First-principles data

* As DB (backed by 2 Ga + 1 In) near the Al2O3/In0.5Ga0.5As(110) interface, 1.0 Å into the In0.5Ga0.5As from interface 1, the upper (110) face of In0.5Ga0.5As against Al2O3, total charge 0, reaction: among the atoms of As• + HF, a step that breaks As-H and forms As-H: r2SCAN + transition-state theory with a kT/h prefactor (remark: one path at one site in one model; a more direct path may be much lower; not checked against measurements) zero-point-corrected log10 of the reverse reaction rate in s⁻¹ at 125 °C -14.8, zero-point-corrected log10 of the reverse reaction rate in s⁻¹ at 400 °C -3.2
* gallium dangling bond back-bonded to three nitrogen atoms near the interface of SiO2 on polar GaN faces, 0.7 Å into the GaN from interface 1, the Ga face, (0001), of GaN against SiO2, total charge 0, reaction: among the atoms of Ga-H + H′2, a step that breaks Ga-O, Ga-H and H-H and forms Ga-H and H-H: HSE06 + transition-state theory with a kT/h prefactor (remark: one path at one site in one model; a more direct path may be much lower; the products have a lower arrangement; not checked against measurements) zero-point-corrected log10 of the reverse reaction rate in s⁻¹ at 125 °C 9.8, zero-point-corrected log10 of the reverse reaction rate in s⁻¹ at 400 °C 11.3
* Si₂Ge≡Si• defect at a HfO2/SiO2 dielectric on Si0.75Ge0.25(001) pseudomorphic to Si, 0.4 Å into the Si0.75Ge0.25 from interface 1, the upper (001) face of Si0.75Ge0.25 against SiO2, total charge 0, reaction: Si-H + H2O → Si-OH + H2: r2SCAN+rVV10 + transition-state theory with a kT/h prefactor (remark: one path at one site in one model; more than one step, with one saddle converged; the products have a lower arrangement; not checked against measurements) zero-point-corrected log10 of the reverse reaction rate in s⁻¹ at 125 °C -5.1, zero-point-corrected log10 of the reverse reaction rate in s⁻¹ at 400 °C 2.5
* O vacancy near the interface of amorphous Al2O3 on monolayer MoS2, 6.2 Å into the amorphous Al2O3 from interface 1, total charge 0, reaction: the O vacancy + H2 → 2 H on its cations: r2SCAN+rVV10 + transition-state theory with a kT/h prefactor (remark: one path at one site in one model; may include a change elsewhere in the stack; the H2 is bound to the site; more than one step, with one saddle converged; not checked against measurements) zero-point-corrected log10 of the reverse reaction rate in s⁻¹ at 125 °C -23.5, zero-point-corrected log10 of the reverse reaction rate in s⁻¹ at 400 °C -8.4
* O vacancy near the interface of amorphous HfO2 on monolayer MoS2, 1.6 Å into the amorphous HfO2 from interface 2, total charge 0, reaction: the O vacancy + H2 → 2 H on its cations: RPBE + transition-state theory with a kT/h prefactor (remark: one path at one site in one model; not checked against measurements) zero-point-corrected log10 of the reverse reaction rate in s⁻¹ at 125 °C 6.5, zero-point-corrected log10 of the reverse reaction rate in s⁻¹ at 400 °C 9.4
* SiO2 on Si0.75Ge0.25(001) strained to Si, Si dangling bond (backed by two Si and one Ge, a centre of the Pb family) near the interface, 0.9 Å into the Si0.75Ge0.25 from interface 1, total charge 0, reaction: Si-F + H2O → Si-OH + HF: r2SCAN+rVV10 + transition-state theory with a kT/h prefactor (remark: one path at one site in one model; not checked against measurements) zero-point-corrected log10 of the reverse reaction rate in s⁻¹ at 125 °C 2.1, zero-point-corrected log10 of the reverse reaction rate in s⁻¹ at 400 °C 6.8
* regular Si-N bond close to the interface between nitrided SiO2 and polar-face 4H-SiC, 0.3 Å into the amorphous SiO2 from interface 1, the Si face, (0001), of 4H-SiC against nitrided SiO2, total charge 0, reaction: Si-N + HF → Si-F + H-N: HISS + transition-state theory with a kT/h prefactor (remark: one path at one site in one model; an end point may not be fully relaxed; more than one step, with one saddle converged; not checked against measurements) zero-point-corrected log10 of the reverse reaction rate in s⁻¹ at 125 °C 0.5, zero-point-corrected log10 of the reverse reaction rate in s⁻¹ at 400 °C 5.8
* Si dangling bond back-bonded to two Si and one O near the Al2O3/Si(001) interface, 0.6 Å into the Si from interface 1, the upper (001) face of Si against Al2O3, total charge 0, reaction: Si-H + NH3 → Si-NH2 + H2: RPBE + transition-state theory with a kT/h prefactor (remark: one path at one site in one model; the bonds that change differ from those named; the products have a lower arrangement; not checked against measurements) zero-point-corrected log10 of the reverse reaction rate in s⁻¹ at 125 °C 6.4, zero-point-corrected log10 of the reverse reaction rate in s⁻¹ at 400 °C 9.3
* vacant O site near the junction of GeO2 with the (001) surface of Ge, 1.9 Å into the amorphous GeO2 from interface 1, total charge 0, reaction: Ge-Ge + HF → Ge-F + H-Ge: RPBE + transition-state theory with a kT/h prefactor (remark: one path at one site in one model; an end point may not be fully relaxed; the products have a lower arrangement; not checked against measurements) zero-point-corrected log10 of the reverse reaction rate in s⁻¹ at 125 °C 2.4, zero-point-corrected log10 of the reverse reaction rate in s⁻¹ at 400 °C 6.9
* gallium dangling bond back-bonded to three arsenic atoms near the interface of HfO2 with the (110) surface of GaAs, 1.0 Å into the GaAs from interface 1, the upper (110) face of GaAs against HfO2, total charge +1, reaction: Ga-H + H on an anion → bare Ga + H2: HISS + transition-state theory with a kT/h prefactor (remark: one path at one site in one model; not checked against measurements) zero-point-corrected log10 of the reverse reaction rate in s⁻¹ at 125 °C 8.1, zero-point-corrected log10 of the reverse reaction rate in s⁻¹ at 400 °C 10.3
* an O vacancy near the interface of amorphous HfO2 on monolayer WSe2, 6.3 Å into the amorphous HfO2 from interface 1, total charge 0, reaction: among the atoms of the O vacancy + H2, a step that breaks Hf-O, Hf-O, Hf-O and Hf-H and forms Hf-H and Hf-O: HSE06+D3(BJ) + transition-state theory with a kT/h prefactor (remark: one path at one site in one model; a more direct path may be much lower; not checked against measurements) zero-point-corrected log10 of the reverse reaction rate in s⁻¹ at 125 °C 9.2, zero-point-corrected log10 of the reverse reaction rate in s⁻¹ at 400 °C 11.0
* an O vacancy near the interface of SiO2 on relaxed Si0.25Ge0.75(001), 1.4 Å into the amorphous SiO2 from interface 1, total charge 0, reaction: Si-Si + H2 → Si-H + H-Si: r2SCAN+rVV10 + transition-state theory with a kT/h prefactor (remark: one path at one site in one model; the products have a lower arrangement; not checked against measurements) zero-point-corrected log10 of the reverse reaction rate in s⁻¹ at 125 °C -8.7, zero-point-corrected log10 of the reverse reaction rate in s⁻¹ at 400 °C 0.3